At the PET-OMAD-S (machine-learned potential) level, La4AlPt3Ge4 (C2, monoclinic) shows a ΔEf of -1.02 eV/atom.

At the revTPSS level, Ti2NbGe2Si4 (C222) shows a ΔEf of -0.66 eV/atom.

At the r2SCAN+SOC level, ordered In0.25Ga0.75P0.5Sb0.5 (R3m, rhombohedral) shows a ΔEf of -0.24 eV/atom.

According to GGA-PBEsol, CsHHfF6 (P1, triclinic) has a ΔEf of -3.12 eV/atom.

According to r²SCAN, HfSc3Ta4Ga4 (I4mm, tetragonal) has a ΔEf of -0.43 eV/atom.

According to DFT-LDA, CoNi2Ga3 (P4/mmm, tetragonal) (remark: doubtful: it includes the strain energy of another functional's geometry) has a ΔEf of -0.41 eV/atom.

According to DFT-LDA, Al4Ga4P3As4Sb (Pm) (remark: doubtful: it includes the strain energy of another functional's geometry) has a ΔEf of -0.37 eV/atom.

According to MS2, ordered GaP0.5As0.5 (P21/m, monoclinic) (remark: doubtful: it includes the strain energy of another functional's geometry) has a ΔEf of -0.22 eV/atom.

At the r²SCAN level, Sc6SbAs2Se3 (C2/m, monoclinic) shows a ΔEf of -1.67 eV/atom.

According to WC, Al4P3Sb (P3m1) has a ΔEf of -0.42 eV/atom.

According to DFT-LDA, TaZrN (P4/nmm, tetragonal) has a ΔEf of -1.03 eV/atom.

According to HSE, ordered Y2Si0.5Ge0.5S (I-4m2, tetragonal) has a ΔEf of -1.65 eV/atom.

At the HSE level, Zr3Pd4BiAs3 (I222, orthorhombic) shows a ΔEf of -0.86 eV/atom.

At the r²SCAN level, Zn5Se3Te2 (R3m) shows a ΔEf of -0.70 eV/atom.

At the GGA-PBEsol level, In2SnS (I-42d, tetragonal) shows a ΔEf of -0.19 eV/atom.

At the RPA@r2SCAN level, ordered GeS0.5Te0.5Se (Cm, monoclinic) (remark: doubtful: it includes the strain energy of another functional's geometry) shows a ΔEf of -0.21 eV/atom.

At the r²SCAN level, ordered Ti2CoAl0.5Ga2.5 (I4mm, tetragonal) shows a ΔEf of -0.44 eV/atom.

At the GGA-PBEsol level, B5N2P2As (Cm, monoclinic) shows a ΔEf of -0.30 eV/atom.

According to BEEF-vdW, TiCuB (Cmcm, orthorhombic) has a ΔEf of -0.58 eV/atom.

At the PET-MAD-S 1.6 (machine-learned potential) level, LaZn3 (P63/mmc, hexagonal) shows a ΔEf of -0.37 eV/atom.

At the r²SCAN level, Mg3Y3AgSi2 (P-62m, hexagonal) shows a ΔEf of -0.60 eV/atom.

At the PET-OMat-S (machine-learned potential) level, Sc3Pt2Sn3 (P-62m) shows a ΔEf of -0.91 eV/atom.

According to PET-OMat-S (machine-learned potential), Hf2CuGa (Amm2, orthorhombic) has a ΔEf of -0.31 eV/atom.

According to r2SCAN+D3(BJ), Be2Si (Fm-3m, cubic) has a ΔEf of 0.25 eV/atom.

At the GGA-PBEsol level, Be2Si2Bi3Sb (C2, monoclinic) shows a ΔEf of 0.27 eV/atom.

At the r2SCAN+D3(BJ)-ATM level, La2OS2 (Ibam, orthorhombic) shows a ΔEf of -3.05 eV/atom.

At the SevenNet-l3i5 (machine-learned potential) level, ZrIrCoAl (F-43m, cubic) shows a ΔEf of -0.71 eV/atom.

At the r²SCAN level, TaNbGe (Fmmm, orthorhombic) shows a ΔEf of -0.38 eV/atom.

At the SCAN+rVV10 level, ZrFe4Au (F-43m, cubic) shows a ΔEf of -0.25 eV/atom.

At the HSE level, ordered Al0.5Ga0.5VO4 (Cm, monoclinic) shows a ΔEf of -2.43 eV/atom.

At the DFT-LDA level, ordered WAl0.5In0.5O4 (Cm, monoclinic) (remark: doubtful: it includes the strain energy of another functional's geometry) shows a ΔEf of -2.53 eV/atom.

At the MACE-MPA-0 (machine-learned potential) level, TiVZn4 (F-43m, cubic) (remark: not the ground state) shows a ΔEf of -0.08 eV/atom.